Computed values

Compound & System & Theory & Remark & min E$_{seg}$ vs. substitutional solute in bulk Mo (E$_{seg}$ < 0: segregation favored) [eV] \\
\hline
Au at the Σ11 (332)[1-10] symmetric tilt grain boundary in bcc Mo & 1 solute atom per 0.93 nm² & DFT-PBEsol & the same calculation in r2SCAN missed its lab check & -1.30 \\